* Sr2AlSiBO7 [P21]: HSE06 computed band gap 6.14 eV
* MgGa2GeN4 [Pmn21, No. 31]: DD-r2SCANH with spin-orbit coupling computed band gap 4.26 eV
* LiMgCuGa [F-43m, No. 216]: r2SCAN computed band gap 0.00 eV
* Sb2SiTe4 [R-3m, No. 166]: HSE06+D3 computed band gap 0.00 eV
* ZrWRe2N6 [Ama2, No. 40]: HSE06 computed band gap 0.42 eV
* MoO(OH) [Pmn21, No. 31]: r2SCAN+U computed band gap 3.42 eV
* AlGe2Si2As [Imm2, No. 44]: r2SCAN computed band gap 0.90 eV
* calcite-type GaBO3: HSE06 computed band gap 6.21 eV
* Y3O4I [P4/mmm]: HSE06 computed band gap 2.96 eV
* Hf2PbB [P63/mmc, No. 194]: r2SCAN computed band gap 0.00 eV
* Cs4PbSnGe2 [I-4, No. 82]: HSE06 computed band gap 1.26 eV
* Rb7Pb7O9(BO3) [R3, No. 146]: r2SCAN computed band gap 2.33 eV